DFT results

When In_Ga (4-fold site) in AlGa4N3P2 (space group #5) (on 1 of 12 sublattice sites) is calculated with optB88-vdW (remark: doubtful: it includes the strain energy of another functional's geometry), the substitution energy E_sub is 1.05 eV.

We ran DFT (r2SCAN) on I_Te in GaNaTe2 (space group #122) (on 1 of 16 sublattice sites) and found that its substitution energy E_sub is 0.65 eV.

When Au_Pd (12-fold site) in Pd3SrP (space group #12) (on 1 of 18 sublattice sites) is calculated with r²SCAN-L (remark: doubtful: it includes the strain energy of another functional's geometry), the substitution energy E_sub is 0.40 eV.

We ran DFT (r2SCAN) on N substituting for O (next to 3 Mg and 1 Ti) in inverse spinel Mg2TiO4 (space group Imma) (1 in 16) (remark: doubtful: it includes the strain energy of another functional's geometry) and found that its substitution energy E_sub is 5.76 eV.

When C_N in Mn8N (space group #225) (on 1 of 4 sublattice sites) is calculated with DFT (PBEsol) (remark: doubtful), the substitution energy E_sub is 1.28 eV.

We ran DFT-LDA on Sb_Zr in TiZrPb2O6 (space group #8) (on 1 of 4 sublattice sites) (remark: doubtful: it includes the strain energy of another functional's geometry) and found that its substitution energy E_sub is 8.04 eV.

When Bi_S in kesterite-type SnZnCu2S4 (on 1 of 16 sublattice sites) is calculated with DFT (PBEsol), the substitution energy E_sub is 2.25 eV.

We ran DFT (PBEsol) on Cd_In in a sheet of GaInSeTe (on 1 of 9 sublattice sites) (remark: doubtful) and found that its substitution energy E_sub is 0.41 eV.

We ran hybrid DFT (HSE06) on Zr_Ta in 2H-TaSe2 (on 1 of 8 sublattice sites) (remark: doubtful: it includes the strain energy of another functional's geometry) and found that its substitution energy E_sub is -1.18 eV.

When Sc_Al (site 1 of 2) in Al4InYN6 (space group #8) (on 1 of 12 sublattice sites) is calculated with DFT (r2SCAN) (remark: doubtful), the substitution energy E_sub is 0.07 eV.

We ran DFT (PBEsol) on Zr_Sr in Zn5Sr (space group #191) (on 1 of 6 sublattice sites) and found that its substitution energy E_sub is 0.51 eV.

When In_Ga (8-fold site) in Ga3Co4Mg (space group #166) (on 1 of 12 sublattice sites) is calculated with MACE-MPA-0 (machine-learned potential), the substitution energy E_sub is 1.27 eV.

We ran DFT (r2SCAN) on Ni_Ir (next to 4 Ir and 8 Nb) in ZnIr4Nb3 (space group #123) (on 1 of 16 sublattice sites) and found that its substitution energy E_sub is 0.93 eV.

We ran SevenNet-0 (machine-learned potential) on La_U (18-fold site) in Ni12U2P7 (space group #174) (on 1 of 4 sublattice sites) and found that its substitution energy E_sub is -0.79 eV.

We ran optPBE-vdW on Cl_S (site 1 of 2) in a sheet of TiS2I2 (on 1 of 12 sublattice sites) (remark: doubtful: it includes the strain energy of another functional's geometry) and found that its substitution energy E_sub is 0.27 eV.

When Mo_Pt in L12 Pt3Ti (on 1 of 24 sublattice sites) is calculated with OFR2 (remark: doubtful: it includes the strain energy of another functional's geometry), the substitution energy E_sub is 0.81 eV.

We ran DFT (r2SCAN) on Bi_Te (site 1 of 3) in MgTe (space group #160) (on 1 of 21 sublattice sites) and found that its substitution energy E_sub is 2.88 eV.

We ran DFT (r2SCAN) on As substituting for Si in SrSi2 (space group P4332) (1 in 16) and found that its substitution energy E_sub is -0.21 eV.

When Mg substituting for In (site 2 of 5) in In5GaP3As3 (space group Pm) (1 in 10) is calculated with hybrid DFT (HSE06) (remark: doubtful: it includes the strain energy of another functional's geometry), the substitution energy E_sub is 0.35 eV.

We ran DFT (PBEsol) on Zn_Ga (site 2 of 3) in Ga4PdPt3Y2 (space group #21) (on 1 of 12 sublattice sites) and found that its substitution energy E_sub is 0.42 eV.

We ran DFT (r2SCAN) on Ge_In (next to 3 As, 2 In and 1 Sb) in In3AsSb2 (space group #1) (on 1 of 18 sublattice sites) (remark: doubtful: it includes the strain energy of another functional's geometry) and found that its substitution energy E_sub is 0.70 eV.

We ran SevenNet-0 (machine-learned potential) on Sb_Te (site 4 of 4) in SnPb4STe4 (space group #8) (on 1 of 12 sublattice sites) (remark: doubtful: it includes the strain energy of another functional's geometry) and found that its substitution energy E_sub is 0.93 eV.

When Hg substituting for In (12-fold site) in LaMnIn5 (space group P4/mmm) (1 in 20) is calculated with DFT (r2SCAN) (remark: doubtful), the substitution energy E_sub is 0.10 eV.

We ran hybrid DFT (HSE06) on Pb_Sn in SnZrS3Se (space group #44) (on 1 of 4 sublattice sites) and found that its substitution energy E_sub is 1.23 eV.

We ran DFT (r2SCAN) on Cr substituting for Sn in rock-salt SnTe (space group Fm-3m) (1 in 16) and found that its substitution energy E_sub is 0.36 eV.

We ran rev-vdW-DF2 on Sb_V (12-fold site) in V5S4 (space group #87) (on 1 of 15 sublattice sites) (remark: doubtful: it includes the strain energy of another functional's geometry) and found that its substitution energy E_sub is 4.91 eV.

When I_S (next to 3 Mo) in Mo3NbS4Se4 (space group #25) (on 1 of 16 sublattice sites) is calculated with r²SCAN+D3(BJ), the substitution energy E_sub is 1.10 eV.

When Sn substituting for Li in Li2O (space group Fm-3m) (1 in 16) is calculated with BEEF-vdW (remark: doubtful: it includes the strain energy of another functional's geometry), the substitution energy E_sub is 5.95 eV.

We ran DFT (r2SCAN) on Mo_Ta in TaLaCa2O6 (space group #148) (on 1 of 7 sublattice sites) and found that its substitution energy E_sub is 4.17 eV.

We ran optPBE-vdW on Au_Pd in PdTi3 (space group #223) (on 1 of 8 sublattice sites) and found that its substitution energy E_sub is -0.09 eV.

When Se substituting for F in RbH2OF (space group Pnma) (1 in 8) is calculated with DFT (r2SCAN), the substitution energy E_sub is 5.45 eV.

We ran DFT (r2SCAN) on Zr_Ta in Nb5TaAs2P4 (space group #1) (on 1 of 4 sublattice sites) and found that its substitution energy E_sub is -0.58 eV.